First-principles data

When BeCu2Br4 [I-42m] is calculated with MACE-MPA-0 (machine-learned potential), the formation energy is -0.72 eV per atom.
When ScNi5 [Cmmm] is calculated with PBEsol, the bulk modulus is 182 GPa.
We ran PBEsol on Cu6SnWS8 [F-43m] and found that its volume is 19.2 Å³ per atom.
We ran PET-OMAD-S (machine-learned potential) on TaNb2W2V [Cmmm] and found that its volume is 16.2 Å³ per atom.
We ran MACE-MPA-0 (machine-learned potential) on Y2CoNiB2N2 [P-4m2] and found that its formation energy is -1.13 eV per atom.
We ran r2SCAN on ordered PbSe1.5S0.5 [Fmm2] and found that its volume is 26.4 Å³ per atom.
We ran r2SCAN on Nb5Si [Cmmm] and found that its density is 7.925 g/cm³, its mean distance to the nearest neighbour is 2.780 Å, its lattice constant a is 4.369 Å, its lattice constant b is 13.58 Å, its lattice constant c is 3.480 Å and its mean distance from the Si site to its 14 nearest neighbours is 2.977 Å.
We ran r2SCAN on BaCdGaGe2 [I-4m2] and found that its volume is 24.4 Å³ per atom.